DFT results

According to r2SCAN+rVV10, cubic CsSnCl₃ has a formation energy per atom of -1.70 eV per atom.
According to r2SCAN+rVV10, CaRhIr in Imma has a formation energy per atom of -0.46 eV per atom.
At the r2SCAN+U level, Mn2O3 in R-3 shows a formation energy per atom of -1.99 eV per atom. Experimentally, Mn2O3 (bixbyite, Ia-3) has a formation enthalpy of -959 kJ/mol (298 K).
According to r²SCAN, Ba2PaSbO6 in R3 has a formation energy per atom of -2.92 eV per atom.